DFT results

When Zr5Ru6Zn [Immm] is calculated with r²SCAN, the absorption cross section per particle volume (C_abs/V) for a small sphere immersed in water, 400 to 700 nm is 8.8 μm²/μm³ and the absorption cross section per particle volume (C_abs/V) for a small sphere immersed in water, 700 to 1350 nm is 4.7 μm²/μm³.
We ran r²SCAN on hexagonal AuScGe [#187] and found that its average Sc Bader charge is 1.63 e, its average Au Bader charge is -1.24 e and its average Ge Bader charge is -0.38 e.
When trigonal Sb3SeBr7 [#156] is calculated with r2SCAN+rVV10, the mean Sb Bader volume is 21.0 Å3, the mean Se Bader volume is 33.6 Å3 and the mean Br Bader volume is 36.7 Å3.
We ran r²SCAN on cubic Cr4CoAgSe8 [#216] and found that its shortest Co–Se bond length is 2.42 angstrom, its shortest Cr–Se bond length is 2.50 angstrom and its shortest Ag–Se bond length is 2.53 angstrom.
When Sr2CaNbO6 [C2/m] is calculated with r²SCAN, the 4d orbital population per Nb atom (occupied states) is 2.5, the band center ε_4d − EF of occupied Nb states is -3.16 eV, the 2p orbital population per O atom (occupied states) is 5.1 and the band center ε_2p − EF of occupied O states is -1.57 eV.
When tetragonal CuCoZr2 [#123] is calculated with r²SCAN, the principal component of the electric field gradient at the zirconium site is 0.25 ×10²¹ V/m², the Zr-site field-gradient asymmetry parameter is 0.00, the magnitude of e²qQ/h at the Zr site is 1.07 MHz, the highest zero-field quadrupole resonance frequency of the Zr nuclei is 0.320 MHz, the principal component of the electric field gradient at the cobalt site is -0.50 ×10²¹ V/m² and the Co-site field-gradient asymmetry parameter is 0.00.
We ran r²SCAN on tetragonal SnAuPtPd [#119] and found that its mean Pd Bader volume is 15.8 Å3, its mean Pt Bader volume is 18.7 Å3, its mean Au Bader volume is 17.8 Å3 and its mean Sn Bader volume is 15.3 Å3.
When monoclinic Sn2IrLa2 [#12] is calculated with r²SCAN, the mean La Bader volume is 24.2 Å3, the mean Ir Bader volume is 28.3 Å3 and the mean Sn Bader volume is 29.9 Å3.
We ran r2SCAN+rVV10 on triclinic C12H8ClN3OS [#2] and found that its electron effective mass m* is 7.20 m0.
When orthorhombic MnOSe [#62] is calculated with r2SCAN+rVV10, the electron effective mass m* is 0.92 m0.
We ran r²SCAN on tetragonal Co8Fe [#139] and found that its imaginary dielectric function ε2 (interband only) at 3 eV is 17 and its imaginary dielectric function ε2 (interband only) at 5 eV is 4.2.
We ran r²SCAN on orthorhombic Li2RbP [#59] and found that its hole effective mass along the a axis is 0.30 m0, its hole effective mass along the b axis is 0.95 m0 and its hole effective mass along [001] is 32 m0.
We ran r²SCAN on Zn3ScAlO6 [R3m] and found that its shear modulus μ is 60.3 GPa, its modulus of elasticity in tension is 162 GPa, its Poisson's ratio is 0.35, its theoretical density is 4.92 g/cm3, its B is 175 GPa and its universal anisotropy index (5G_V/GR + KV/KR − 6) is 0.25.
When orthorhombic TlBrO4 [#62] is calculated with r²SCAN, the electron DOS effective mass is 2.4 m0, the effective density of states for electrons at T = 300 K is 9.4e+19 cm⁻³, the spacing of the two lowest CBs is 0.00 eV, the hole effective mass mh* is 1.7 m0, the effective hole mass for density of states calculations is 3.0 m0 and the valence band effective density of states Nv at 300 K is 1.3e+20 cm⁻³.
We ran r²SCAN on tetragonal CoMn4Hf5 [#123] and found that its compression modulus is 124 GPa.
We ran r²SCAN on hexagonal ZnYSi [#194] and found that its Re εr at 633 nm wavelength is 5.9 and its imaginary permittivity ε″ at 633 nm is 20.